Computed values

| Compound | Space group | Theory | Remark | Result |
|---|---|---|---|---|
| monoclinic Ca2ZrSnN4 | P2/m, #10 | PBEsol | - | hole mass (harmonic mean over directions) 0.376 m_e; shear modulus (Hill average) 108.3 GPa; Young's modulus (Hill average) 265.1 GPa; Poisson's ratio (Hill average) 0.224; longitudinal speed of sound in a polycrystal 7.433 km/s |
| tetragonal Cs2SeI4 | I4/mmm, #139 | LDA | - | hole mass (harmonic mean over directions) 3.159 m_e |
| MgHg2Zn2Se5 | I-4m2 | PBEsol | - | hole mass (harmonic mean over directions) 0.116 m_e; shear modulus (Hill average) 18.35 GPa; Young's modulus (Hill average) 49.58 GPa; elastic constant C11 86.09 GPa; elastic constant C12 31.74 GPa |
| rhombohedral ordered GeS0.2Se0.4Te0.4 | R3m, #160 | PBEsol | - | hole mass (harmonic mean over directions) 0.112 m_e |
| NaLiBe2Bi2 | P-3m1 | r2SCAN | - | hole mass (harmonic mean over directions) 0.175 m_e |
| cubic tribarium silicate (Ba3SiO5) | P-43m, #215 | AM05 | doubtful | hole mass (harmonic mean over directions) 0.946 m_e |
| CsKLi4AsP | Pmm2 | PBEsol+D3(BJ) | doubtful | hole mass (harmonic mean over directions) 0.474 m_e |
| monoclinic ordered NaInS1.5Se0.5 | C2, #5 | PBEsol | - | hole mass (harmonic mean over directions) 0.595 m_e; shear modulus (Hill average) 8.30 GPa; Young's modulus (Hill average) 22.61 GPa; Poisson's ratio (Hill average) 0.361; longitudinal speed of sound in a polycrystal 3.323 km/s |